Computed values

r2SCAN on HSE06 geometries gives the (N_{i}–Bi_{Si}) defect complex in c-elemental silicon (charge +1, spin 1/2, about Cs symmetry, nucleus: Bi with 4 Si at 2.64 to 2.77 Å, part of the defect, 3.38 Å from the atom with the most spin) (remark: sensitive to the k-mesh; the isotropic part lacks core polarization) an isotropic ²⁰⁹Bi hyperfine coupling a of 3474 MHz and an axial ²⁰⁹Bi hyperfine coupling b (A∥ = a + 2b) of 64.2 MHz.